CePd2Ge (Pnma) | DFT-HSE06 | calculated band-gap energy 0.0 eV
BiY5Te4 (Immm) | r²SCAN+rVV10 | real permittivity ε′ at 633 nm 2.0 | ε2 at 633 nm 3.3
PtRuYSi2 (I-4m2) | DFT-r2SCAN | elastic constant C11 295 GPa | elastic constant C12 136 GPa | elastic constant C13 98.0 GPa | elastic constant C33 289 GPa | elastic constant C44 99.2 GPa | elastic constant C66 141 GPa
FrCuAlF6 (Imma) | DFT-r2SCAN | conduction-band density-of-states effective mass 16 mₑ | Nc at 300 K 1.6e+21 cm⁻³ | separation between the lowest conduction band and the next one of the same spin 3.53 eV | mdh* 29 mₑ | effective DOS Nv (T = 300 K) 3.8e+21 cm⁻³ | energy separation to the next valence band of the same spin 0.71 eV